PrSc3(BO3)4 (space group C2/c) / r2SCAN shifted to the HSE06 gap / 589 nm refractive index for polarization 30° off the c-axis: 1.77 / refractive index along the b axis at 589 nm: 1.84 / n(589 nm) at 46° from the a axis: 1.84
Ba4Bi2O (space group I4/mmm) / r2SCAN+rVV10 shifted to the HSE06 gap / ordinary index n_o at 589 nm (E ⊥ c): 3.57 / refractive index along the c axis at 589 nm: 4.32
Tl2Cr2SnS6 (space group P-31m) / r2SCAN shifted to the HSE06 gap / ordinary index n_o at 589 nm (E ⊥ c): 3.35 / refractive index along the c axis at 589 nm: 3.18
NaCu3F7 (space group C2/c) / r2SCAN shifted to the HSE06 gap / n(589 nm) at 53° from the a axis: 1.52 / refractive index along the b axis at 589 nm: 1.54 / 589 nm refractive index for polarization 22° off the c-axis: 1.61
ordered Ge0.4375Si0.5625 (space group Pm) / r2SCAN shifted to the HSE06 gap / refractive index along the b axis at 589 nm: 4.10 / refractive index for 589 nm light polarised parallel to the a-axis: 4.10 / refractive index along the c axis at 589 nm: 4.14
NaCoS2 (space group P-3m1) / r2SCAN shifted to the HSE06 gap / ordinary index n_o at 589 nm (E ⊥ c): 3.48 / refractive index along the c axis at 589 nm: 2.79
Sr2PdTeO6 (space group C2/m) / r2SCAN shifted to the HSE06 gap / n(589 nm) at 10° from the a axis: 1.97 / refractive index along the b axis at 589 nm: 2.10 / principal refractive index at 589 nm (axis nearly normal to the ab plane): 2.16
Cs2IrCl2F4 (space group I4/mmm) / r2SCAN+rVV10 shifted to the HSE06 gap / ordinary index n_o at 589 nm (E ⊥ c): 1.70 / refractive index along the c axis at 589 nm: 1.84
AgNiF4 (space group P2_1/c) / r2SCAN+U shifted to the HSE06 gap / 589 nm refractive index for polarization 5° off the c-axis: 1.93 / refractive index along the b axis at 589 nm: 2.18 / refractive index at 589 nm nearly normal to the bc plane: 2.21
Rb2Li2RhO4 (space group C2/m) / r2SCAN shifted to the HSE06 gap / refractive index at 589 nm for light polarized at 13° to b: 1.54 / 589 nm refractive index for polarization 7° off the c-axis: 1.98 / n(589 nm) at 23° from the a axis: 2.37
C13H10Cl5NO (space group P-1) / r2SCAN+rVV10 shifted to the HSE06 gap / n(589 nm) at 19° from the a axis: 1.65 / refractive index at 589 nm for light polarized at 54° to b: 1.90 / 589 nm refractive index for polarization 37° off the c-axis: 1.99
ZnCoCm2O6 (space group R-3) / r2SCAN+U shifted to the HSE06 gap / ordinary index n_o at 589 nm (E ⊥ c): 2.86 / refractive index along the c axis at 589 nm: 2.79